| Compound | Case | Theory | Remark | Ionization potential [eV] |
|---|---|---|---|---|
| ScGe2SbS5 | 2D sheet, uniaxial ε = -1% along the shortest lattice translation | DFT-r2SCAN | doubtful | 6.59 |
| SbP | 2D sheet, +3% in-plane biaxial strain | DFT-PBE | doubtful | 4.50 |
| InS | sheet, on the lattice of InSe | DFT (LDA) | - | 6.33 |
| ZrTiSeS3O2 | 2D sheet | RPBE | doubtful | 5.18 |